We ran PBEsol on As1 Ni2 Sr1 in R3̄m and found that its bulk modulus K is 83 GPa. We ran r2SCAN on Ca1 Ir3 Pt1 Y1 in R3m and found that its E_f is -0.81 eV atom⁻¹. When the C6 Nb1 Ti5(131) surface in C2/m is calculated with r2SCAN, the surface energy γ is 1.68 J m⁻². When Hf1 O4 Ti1 in I4̄m2 (gap: G0W0) is calculated with derived from HSE06, and from the Bethe-Salpeter equation (on r²SCAN's bands, from G0W0's gap), with any spin-orbit correction, the spin-orbit-corrected transition energy of the lowest dipole-allowed exciton is 3.79 eV. We ran r2SCAN on Sr3Ga4Al3Ge16 in P-43n and found that its E_f is -0.19 eV atom⁻¹. We ran HSE06 on Be1 Ga2 O4 in I4̄ and found that its computed bandgap energy is 4.72 eV. We ran r2SCAN on the Al3 Ga3 O8(010) surface in Cm and found that its surface energy γ is 1.63 J m⁻². When K2Na2Sr2Hg2BiSbAs2 in Pm is calculated with HSE06 with spin-orbit coupling, the HSE06+SOC band gap indirectness (E_dir − Eg) is 0.00 eV. When the Li4 Pb1 Te3(101̄7) surface in R3̄m is calculated with r²SCAN+rVV10, the surface energy γ is 0.40 J m⁻². We ran r2SCAN on Al4 Be4 C2 S3 Se3 in Pmm2 and found that its E_f is -0.83 eV atom⁻¹. When Ca3 Hf1 O9 Si2 in P2₁/c is calculated with r2SCAN, the magnetic moment per atom is 0.00 μ_B/atom. We ran r²SCAN+rVV10 on the Au1 Rb1(110) surface in Fm3̄m and found that its surface energy γ is 0.27 J m⁻². When the (112) surface of SrCaAuSb in P4/nmm is calculated with r2SCAN, the surface energy γ is 0.60 J m⁻². When As4 Hg1 Zn1 in P4₁ (temperature: 600, bands: hse06, carriers: electrons, doping: 19) is calculated with r²SCAN's bands fitted to HSE06's (with spin-orbit coupling), the HSE06 band gap of the underlying bands, including spin–orbit coupling is 1.08 eV. When AlB2-type DyGa₂ is calculated with phonons alone in r²SCAN, at 300 K, the electron mean free path λ (300 K) is 5.7 nm. We ran HSE06 on Ba1 Ge3 O17 Si2 Y4 in P1̄ and found that its volume is 14.0 Å3/atom.